Calculated properties

compound  case  theory  remark  log10 of the uptake rate on Cu(111) over that on Al2O3 (150 °C)  log10 of the uptake rate on Cu(111) over that on Al2O3 (250 °C)  log10 of the uptake rate on Cu(111) over that on Al2O3 (350 °C)
clean Cu(111) compared with amorphous Al2O3 with an OH density of 7.2 nm⁻²  initial uptake of tetrakis(dimethylamido)zirconium with no inhibitor, precursor at 10 Pa  transition-state theory on optB88-vdW//r²SCAN+rVV10 (no better than guessing on published processes)  r2SCAN+rVV10 missed its lab check on sticking probabilities; first steps on ideal surfaces, not a film's selectivity; one patch of a glass that a learned potential made; the slab has a lower form; this approach missed its lab check on selectivity; uptake on Cu(111) may be too high  0.0  -0.1  -0.9